DFT results

[DFT-r2SCAN] tetragonal Ga3 Ge1 La1 Pd1 (I4mm): partial DOS of La 5d states at E_F per eV and La atom = 0.38, partial DOS of La 4f states at E_F per eV and La atom = 0.13, partial DOS of Pd 4d states at E_F per eV and Pd atom = 0.16, partial DOS of Ga 4s states at E_F per eV and Ga atom = 0.081, partial DOS of Ga 4p states at E_F per eV and Ga atom = 0.26, partial DOS of Ge 4s states at E_F per eV and Ge atom = 0.040
[DFT-r2SCAN] tetragonal Nb4 Si3 W1 (I4/mcm): partial DOS of Nb 4d states at E_F per eV and Nb atom = 0.85, partial DOS of W 5d states at E_F per eV and W atom = 0.82, partial DOS of Si 3p states at E_F per eV and Si atom = 0.16